| Compound | Symmetry | Case | Method | Ionisation energy [eV] |
|---|---|---|---|---|
| cubic Ag2O(111) surface | Pn-3m | film 5.4 angstroms in thickness | PBEsol | 5.40 |
| α-quartz GeO2(0001) surface | P3221 | film 9.5 angstroms in thickness | HSE06 | 9.57 |
| Sn2Ge6S3Se5 | Pm | isolated sheet, 1 layer thick | LDA | 4.67 |
| ScAlN2(11-20) surface | P3m1 | film 6.7 angstroms in thickness | PBE | 4.36 |
| InGa4P3As2(010) surface | Cm | film 5.9 angstroms in thickness | HSE06@PBE | 5.57 |
| GeTe | Ibam | sheet, 1 layer | HSE06@PBE | 4.89 |
| Na3BiO4(100) surface | I-42m | film 13.1 angstroms in thickness | HSE06@PBE | 7.15 |
| Sn2GeSi(11-20) surface | R3m | slab thickness 8.7 Å, H-passivated | HSE06 | 4.96 |